{"compound": "Ru at the coincidence interface of Mo(110) with Ru(0001)", "system": "most stable site, 1 solute atom per 1.05 nm² of interface area, commensurate at 15:16 surface cells, rotation 24.7°, ε(Ru) = 3% and 0.9%", "method": "DFT-r2SCAN", "remark": "an idealized interface, with no sites tried inside the Ru", "r_min(Ru–Ru) measured from the solute [Å]": 2.50, "nearest Mo neighbor distance of the Ru solute [Å]": 2.60, "Bader charge on the Ru solute atom [e]": -0.68, "Ru solute Voronoi volume [Å^3]": 15.6}
{"compound": "amorphous InGaZnO4 with 6.9 OH per nm²", "system": "band of the O-H stretch of hydrogen-bonded OH bonded to Ga and In (one mode per cell) at the reacting site after the step O-H* + AlMe3 → O-AlMe2* + CH4, 1.2 nm² cell", "method": "DFT-PBEsol", "remark": "such values missed their lab check in r2SCAN+rVV10; one small patch, and a learned potential made the glass; the product may have lower forms", "harmonic vibrational frequency [cm⁻¹]": 3235}
{"compound": "amorphous In-Ga mixed oxide with a molar In-to-Ga ratio of 1:1", "system": "O atom (bonded to 2 In and 1 Ga; 3.10 Å from the defect) at an O vacancy holding two H (charge 0; as two H on metals; the missing O was bonded to 3 Ga; nearest metals Ga at 1.6 Å, Ga at 2.1 Å, Ga at 2.4 Å, In at 3.3 Å and Ga at 3.4 Å)", "method": "DFT-r2SCAN", "remark": "such values missed their lab check; a learned potential made the glass; includes a lasting rearrangement of the glass", "electric quadrupole coupling constant C_Q of the O-17 nucleus [MHz]": 5.15, "quadrupole asymmetry parameter η": 0.70}
{"compound": "Si0.5Ge0.5(100)-2×1 with one H saturating the dangling bond of each dimer atom", "system": "etch step H2O2(g) → H2O (near the surface, with no covalent bond to it) + O (on the site's neighbour Ge and a further Ge), with the surface's Ge-Ge parted (the first reaction of H2O2 near the Si-Ge back bond of (*Ge)(*GeH)(*Si)SiH), near the site: one Ge that starts bonded to Si at 2.40, Ge at 2.43, Ge at 2.45 and Ge at 2.45 Å, 1.22 nm² cell", "method": "rev-vdW-DF2//r2SCAN+rVV10", "remark": "r2SCAN+rVV10 missed its lab check on barriers; another bond may react more easily; one random arrangement of the alloy", "E(TS) − E(adsorbed reactants) [eV]": 0.55, "transition-state energy relative to the separated reactants [eV]": 0.25, "effective activation energy Ea,eff (greatest rise from any state to any later state) [eV]": 0.55}
{"compound": "alpha-Al2O3", "space_group": "R-3c", "system": "interstitial Ni, neutral", "method": "PBEsol (partly with r2SCAN force constants) + T-matrix", "remark": "not checked against measurements", "lowest-lying phonon scattering resonance frequency, phase-shift derived, sharp or broad [THz]": 2.1}
{"compound": "As-substituted zinc blende Al0.67Sc0.33N (4.17% of anion sites)", "system": "zero pressure, one Al32Sc16N46As2 SQS", "method": "r2SCAN+rVV10", "mean Bader net atomic charge on aluminum [e]": 2.47, "mean Bader net atomic charge on scandium [e]": 1.88, "mean Bader net atomic charge on nitrogen [e]": -2.27, "mean Bader net atomic charge on arsenic [e]": -2.26}
{"compound": "the reaction SiH3N(CH3)2* → SiH2N(CH3)2* + H* on Si-terminated C54-TiSi2(111) precovered with 3.9 (Cp) per nm²", "system": "1.82 nm² cell", "method": "harmonic transition-state theory on optB88-vdW//rev-vdW-DF2", "remark": "the same calculation in rev-vdW-DF2 missed its lab check on clean surfaces' barriers; it may split as it lands; the layer has a lower arrangement that the search missed; getting through the layer probably has a higher barrier; may be too fast, as any rise to the separated fragments isn't counted", "lg(k_fwd/s⁻¹) at 200 °C": 2.3, "lg(k_fwd/s⁻¹) at 300 °C": 3.6, "lg(k_fwd/s⁻¹) at 400 °C": 4.6}
{"compound": "reaction Ru(CH2CHCHCH2)(PhEt)* → Ru(CH2CHCCH2)(PhEt)* + H* on Ru(10-15) precovered with 5.9 CO per nm²", "system": "1.69 nm² cell, PhEt: ethylbenzene", "method": "harmonic transition-state theory on optB88-vdW//rev-vdW-DF2", "remark": "the same calculation in rev-vdW-DF2 missed its lab check on clean surfaces' barriers; any barrier to entering the layer is left out; may be too fast, as any rise to the separated fragments isn't counted", "log10 γ (reaction probability per gas-phase collision with the surface, no blocking by the layer, 300 °C)": 0.0}
{"compound": "freestanding HfO2 membrane with (111) faces and 6 cation layers, derived from the polar oIII polymorph (Pca2_1)", "system": "polar direction c, 1×2 lateral cell, positive face capped with 2 OH⁻ and negative face with 2 H⁺, 2 Al atoms on the Hf sublattice and 1 vacant O site per 90 Å² cell, dopants confined to the outermost cation layer of the negative-polarity face", "method": "LDA on r2SCAN+rVV10 geometries", "remark": "the same calculation in r2SCAN+rVV10 missed its lab check; includes a lasting rearrangement of the host", "E_seg (referenced to the film center, negative if favorable) [eV per Al]": -1.123}
{"compound": "N2 Ta1 Ti1", "space_group": "I41/amd", "system": "oxygen interstitial migration, kick-out path with O replacing lattice N, fastest axis [001], O2 pressure of 1 bar, dilute limit, compound formation neglected", "method": "RPBE + harmonic transition-state theory on rescaled r2SCAN geometries and vibrations", "remark": "not checked against measurements; the real crystal is probably full of vacancies, unlike this ideal one; one saddle of the network is mostly a move of host atoms, with an assumed prefactor", "base-10 logarithm of the permeability in atoms per meter per second at 100 °C": -18.1, "base-10 logarithm of the permeability in atoms per meter per second at 400 °C": -2.3, "base-10 logarithm of the permeability in atoms per meter per second at 800 °C": 5.1}
{"compound": "Al at the Σ5 (310)[001] symmetric tilt grain boundary in bcc W", "system": "one solute atom per 0.79 nm²", "method": "DFT-r2SCAN", "remark": "not checked against measurements", "ΔE_seg,FS from substitutional bulk W, minimum-energy site on either fracture surface, negative if bound [eV]": -2.04}
{"compound": "single Hf atom on freestanding monolayer 1H-MoS2 with a top-and-bottom S pair both substituted by O", "method": "r2SCAN+rVV10", "remark": "not checked against measurements; the atom pulls one of the sheet's from its place", "activation energy for penetration of the sheet from the site where it lands [eV]": 3.11}
{"compound": "wurtzite ZnO", "system": "nickel on the zinc site (NiZn), charge 0, spin 1, about Cs symmetry, nucleus: O with 4 Zn at 1.97 to 1.98 Å, 4.97 Å from the atom with the most spin, mean of 2 alike", "method": "r2SCAN on HSE06 geometries", "remark": "in a test radical the isotropic part was over 25% off the all-electron value", "isotropic ¹⁷O HFCC [MHz]": -0.83, "¹⁷O anisotropic HFCC A_aniso (A∥ = A_iso + 2A_aniso) [MHz]": -0.29}
{"compound": "bare bixbyite Y2O3(111)", "system": "recoil ejection of O from the surface, 10.19 eV O recoil perpendicular to and away from the surface, outermost site, 3 O–Y surface bonds, cell area 1.94 nm², 0 K, one run", "method": "r2SCAN molecular dynamics", "change in potential energy ΔU at t = 4.94 fs [eV]": 1.11, "change in potential energy ΔU at t = 10.41 fs [eV]": 3.50, "change in potential energy ΔU at t = 15.8 fs [eV]": 5.50, "change in potential energy ΔU at t = 23.86 fs [eV]": 7.09, "change in potential energy ΔU at t = 33.86 fs [eV]": 7.94, "change in potential energy ΔU at t = 43.33 fs [eV]": 8.30}
{"compound": "amorphous In-Ga mixed oxide with a molar In-to-Ga ratio of 2:1", "system": "O atom (of a hydroxyl; neighbours In at 2.12 Å (which has 6 O), In at 2.17 Å (6 O), In at 2.34 Å (6 O); H at 0.998 Å; 1.0 Å from the defect) at interstitial H (charge +1; as a hydroxyl; nearest metals In at 2.4 Å, In at 2.4 Å, In at 2.7 Å, Ga at 2.7 Å and Ga at 2.9 Å), broadened by 1 eV, energy scale aligned to the experimental peak of ZnO", "method": "r2SCAN with a full core hole", "remark": "not checked against measurements; a learned potential made the glass", "O K-edge absorption cross section at the 1st of 4 peaks [Mb]": 0.76, "peak absorption cross section at the oxygen K edge (2nd peak out of 4) [Mb]": 1.12, "O K-edge absorption cross section at the 3rd of 4 peaks [Mb]": 1.14, "O K-edge XAS intensity at the top of peak 4 of 4 (as a cross section) [Mb]": 0.43}
{"compound": "outward diffusion of B at the TiN(100) surface", "system": "1.4 B atoms/nm², from its most stable site up to 2.15 Å deep to that on the surface", "method": "r2SCAN+rVV10 + harmonic transition-state theory on rescaled rev-vdW-DF2 geometries and vibrations", "remark": "not checked against measurements; magnetic, but relaxed without spin; the highest saddle may be that of a move along the surface; the saddle leads to a state with a displaced host atom", "log₁₀(k/s⁻¹) at 200 °C": 9.7, "log₁₀(k/s⁻¹) at 300 °C": 10.3, "log₁₀(k/s⁻¹) at 400 °C": 10.7}
{"compound": "Pb2ZrTiO6", "space_group": "R3m", "system": "Au on Pb's site, on the 3a site with 9 O neighbours at a mean 2.77 Å", "method": "DD-RSH-CAM", "remark": "this charge state isn't settled", "d_min(Au–O), q = +3 [Å]": 1.97, "displacement of Au from the lattice site in charge state +3 [Å]": 1.63, "d_min(Au–O), q = +1 [Å]": 1.98, "displacement of Au from the lattice site in charge state +1 [Å]": 1.46, "d_min(Au–O), q = -1 [Å]": 2.63, "displacement of Au from the lattice site in charge state -1 [Å]": 0.29}
{"compound": "layered hexagonal (held flat) AlN with O on 6.25% of the anion sites and compensating vacancies on 2.08% of the cation sites", "system": "clamped to the wurtzite phase's (0001) plane at 0% biaxial strain, Al47N45O3 cell", "method": "DFT-r2SCAN", "remark": "not checked against measurements", "energy referenced to the wurtzite film [meV per formula unit]": 409.4}
{"compound": "bare MgO(100)", "system": "reaction Mg(OiPr)* + iPrOH(g) → Mg(OiPr)2* + H* (on O) at a top Mg atom (originally bonded to 5 O), 1.41 nm² cell", "method": "rev-vdW-DF2//r2SCAN+rVV10", "remark": "not checked against measurements; a state may be metastable", "reaction energy ΔE for taking up the ligand [eV]": -1.51}
{"compound": "initially clean Si(111)-(2×2) adatom–rest-atom surface after adsorption of 1.3 I atoms per nm²", "system": "reaction I(g) → I(surface), in-plane supercell area: 1.53 nm2", "method": "HSE06//r2SCAN+rVV10", "remark": "r2SCAN+rVV10 missed its lab check on metals; a rebuilt layer, which a real surface needn't reach", "mean energy of reaction for building up this coverage from zero [eV]": -2.99}
{"compound": "C1 Ta2", "space_group": "P-3m1", "system": "fluorine interstitial migration, direction of minimum diffusion coefficient: [001]", "method": "RPBE + harmonic transition-state theory on rescaled r2SCAN geometries and vibrations", "remark": "not checked against measurements; one saddle of the network is mostly a move of host atoms, with an assumed prefactor", "log10 of the diffusion coefficient in m²/s at 100 °C": -72.2, "log10 of the diffusion coefficient in m²/s at 400 °C": -42.3, "log10 of the diffusion coefficient in m²/s at 800 °C": -28.5, "diffusion Ea (local Arrhenius slope, 400 °C) [eV]": 4.96, "base-10 logarithm of the Arrhenius prefactor for diffusion in m²/s at 400 °C": -5.1}
{"compound": "clean (10-10) surface of AlN", "system": "neutral Sb atom on N's site, 1.23 nm² simulation cell", "method": "ωB97M-V//r2SCAN+rVV10", "remark": "r2SCAN+rVV10 missed its lab check; includes a rearrangement of the surface", "E(top layer) − E(layer 6) [eV]": -6.78, "E_seg (layer 6 → layer 2), negative if favorable [eV]": -4.42, "energy change on moving the atom from the sixth layer to the third layer [eV]": -0.84, "segregation energy to the 4th atomic layer from the 6th (negative = energetically favored) [eV]": -0.23}
{"compound": "zinc-blende GaAs", "system": "gallium–carbon defect pair (GaAs–CAs), charge -1, Cs symmetry, local vibrational mode: the 3rd highest of 3", "method": "DFT-r2SCAN", "remark": "the structure may be metastable in r2SCAN; a nearby empty level may soften the modes too much; may depend on the cell's size and k-points", "Δω_harm (¹²C→¹³C at defect C) [cm⁻¹]": -20.5}
{"compound": "Si2H6 adsorbed on a MnP-type RhSi(011) slab (axes b < a < c), Si-terminated and precovered with 12.6 Si per nm²", "system": "periodic surface cell of 1.58 square nanometres", "method": "RPBE//rev-vdW-DF2", "remark": "the same calculation in rev-vdW-DF2 missed its lab check on clean surfaces; the search may have missed a lower arrangement of the layer", "E_ads (negative if bound) [eV]": 0.23}